DFT results

According to rev-vdW-DF2, CO adsorbed on the Al-terminated RuAl(100) surface has a closest C(ads)–Al(surf) contact of 2.02 Å and a d(C–O) in the adsorbate of 1.16 Å. According to rev-vdW-DF2, CHCHNH2* on Al/Ni-terminated NiAl(110) has a closest C(ads)–Al(surf) contact of 1.99 Å, a closest C(ads)–Ni(surf) contact of 2.05 Å, a closest N(ads)–Al(surf) contact of 2.04 Å, a longest C-H bond length in the adsorbate of 1.11 Å, an intramolecular C–C bond length of the adsorbed species of 1.41 Å and a d(C–N) in the adsorbate of 1.48 Å. At the rev-vdW-DF2 level, Si(CH3)2(CHCH2) on the Al-terminated (001) surface of θ-phase CuAl2 shows a closest C(ads)–Al(surf) contact of 2.02 Å, a closest Si(ads)–Al(surf) contact of 2.47 Å, an intramolecular C–C bond length of the adsorbed species of 1.54 Å and a longest C-Si bond length in the adsorbate of 1.90 Å. According to r2SCAN+rVV10, CO on an amorphous Al2O3 film surface with [OH] = 7.2 nm⁻² (coverage 0.90 per nm², intact) (remark: one small patch, and a learned potential made the glass; the surface is metastable, as it has a lower form) has a shortest bond length between an C atom of the adsorbate and an Al atom of the surface of 2.26 Å and a largest change in d(C–O) from the free to the adsorbed molecule of -0.004 Å.